Simulation summary

enargite (AsCu3S4), Se(As), site fraction 1/4; MACE-MPA-0 (machine-learned potential); energy of substitution: 1.1 eV
Ag5SbZn (space group P4/mmm, No. 123), Li(Zn), site fraction 1/4; PBEsol; energy of substitution: -0.4 eV
Y2In3 (space group Fdd2), Cd substituting for In (11-fold site), 1 in 18; N12 (remark: doubtful: it includes the strain energy of another functional's geometry); energy of substitution: 0.3 eV
GePPd2Sr (space group I4mm, No. 107), Pt(Pd), site fraction 1/10; vdW-DF3-opt2 (remark: doubtful: it includes the strain energy of another functional's geometry); energy of substitution: 0.0 eV
Hf3S2Se8Sn2 (space group P-3m1, No. 164), Ga(Sn), site fraction 1/6; SevenNet-0+D3(BJ) (machine-learned potential); energy of substitution: 0.0 eV
Al4CrPt2 (space group C2/m, No. 12), Ga(Al) (11-fold site), site fraction 1/24; PET-OMat-S (machine-learned potential); energy of substitution: 0.5 eV
Hg6SSe5 (space group C2), I substituting for Se (site 2 of 3), 1 in 15; r²SCAN+rVV10 (remark: doubtful: it includes the strain energy of another functional's geometry); energy of substitution: 0.6 eV
BiTi6Zn (space group P-6m2, No. 187), Pb(Bi), site fraction 1/6; HSE06; energy of substitution: 0.2 eV
Hg5SeTe4 (space group Cm, No. 8), Au(Hg) (site 5 of 5), site fraction 1/15; AM05 (remark: doubtful: it includes the strain energy of another functional's geometry); energy of substitution: 0.5 eV
Ca3Cu4Ga4 (space group I-43m, No. 217), Pt(Cu), site fraction 1/16; r²SCAN+SOC (remark: doubtful: it includes the strain energy of another functional's geometry); energy of substitution: -1.5 eV
V8Rh (space group I4/mmm), Ti substituting for V (next to 8 V), 1 in 24; HSE06; energy of substitution: 0.4 eV
S3Ti (space group P2_1/m, No. 11), Ir(S) (site 2 of 3), site fraction 1/24; optB88-vdW (remark: doubtful: it includes the strain energy of another functional's geometry); energy of substitution: 3.0 eV
CrRh (space group P4/mmm, No. 123), Co(Rh), site fraction 1/16; PBEsol; energy of substitution: 0.2 eV
L12 Pd3Sn (space group Pm-3m, No. 221), Ca(Sn), site fraction 1/8; AM05 (remark: doubtful: it includes the strain energy of another functional's geometry); energy of substitution: 0.2 eV
Ge5SeSnTe5 (space group P1, No. 1), Ga(Ge) (site 4 of 5), site fraction 1/10; HSE06; energy of substitution: -0.2 eV
MnNbPd2 (space group P4/mmm, No. 123), Mo(Nb), site fraction 1/8; PET-OMat-S (machine-learned potential); energy of substitution: 1.0 eV
AgSe2NbO7 (space group Cmcm), Te substituting for Se, 1 in 8; r²SCAN+D3(BJ); energy of substitution: -0.8 eV
Co4GaSe8 (space group I-4m2), Te substituting for Se (4-fold site), 1 in 16; optPBE-vdW (remark: doubtful: it includes the strain energy of another functional's geometry); energy of substitution: 0.5 eV
AsSbSr4 (space group P4/mmm, No. 123), Ca(Sr), site fraction 1/16; PBEsol; energy of substitution: 0.1 eV
AlGaN3Sc (space group Cmc2_1, No. 36), Y(Sc), site fraction 1/4; r²SCAN; energy of substitution: 0.8 eV
AgCo3PtRh (space group Cm, No. 8), Cu(Ag), site fraction 1/6; PBEsol; energy of substitution: -0.6 eV
Cu2La5Ni5 (space group C2/m, No. 12), Sr(La) (11-fold site), site fraction 1/15; WC (remark: doubtful: it includes the strain energy of another functional's geometry); energy of substitution: 0.8 eV
AlGeNi (space group F-43m, No. 216), Zn(Ni), site fraction 1/8; PBEsol; energy of substitution: 1.5 eV
Sn3Te (space group P4/mmm, No. 123), I(Te), site fraction 1/8; WC (remark: doubtful: it includes the strain energy of another functional's geometry); energy of substitution: 0.1 eV